Simulation summary

With DFT-r2SCAN, we obtain for CrMoB [#127] (1 + 1 superlattice) a formation energy per atom of -0.25 eV atom⁻¹.
Calculations on MoWB [#127] (1 + 1 superlattice) with PBEsol+DMFT yield a calculated energy band gap of 0.00 eV.
With PBEsol+DMFT, we obtain for TaNbIr6 [P-3m1] (2 + 2 superlattice) a maximum long-time d-shell magnetic moment in the paramagnetic phase of 0.000 μ_B, a maximum equal-time d-shell moment of 1.700 μ_B and a quasiparticle mass enhancement factor m*/m$_b$ of 1.004.
Calculations on Hf2Ti2PdCu [Cmm2] (2 + 2 superlattice) with DFT-PBEsol yield an average volume per atom of 17.0 Å³ per atom.
Calculations on VCrPt$_2$ [#123] (3 + 3 superlattice) with MACE-MPA-0 (machine-learned potential) yield an average volume per atom of 14.3 Å³ per atom.
Calculations on ZrTiSe$_2$H$_2$Br$_2$ [#160] (1 + 1 superlattice) with HSE06+D3 yield an average volume per atom of 18.0 Å³ per atom.
Calculations on Mo3W3Ge2 [R-3] (2 + 2 superlattice) with r²SCAN-L yield an average DOS within approximately ±0.4 eV of the Fermi level of 0.484 states/eV per atom.
With PET-MAD-S 1.6 (machine-learned potential), we obtain for BaSrS6 [Pc] (2 + 2 superlattice) a formation energy per atom of -1.28 eV atom⁻¹.
Calculations on MoW$_3$ [#71] with MS0 yield an average DOS within approximately ±0.4 eV of the Fermi level of 0.494 states/eV per atom.
With PBEsol+SOC, we obtain for Nb2Fe [I4/mmm] a net spin moment of 0.24 Bohr magnetons per atom.
With DFT-HSE06, we obtain for La2Y2GePTe2 [Cmmm] (1 + 1 superlattice) an average volume per atom of 29.2 Å³ per atom.
With DFT-PBEsol, we obtain for AgAl$_2$S$_3$Br [#8] an average volume per atom of 23.0 Å³ per atom.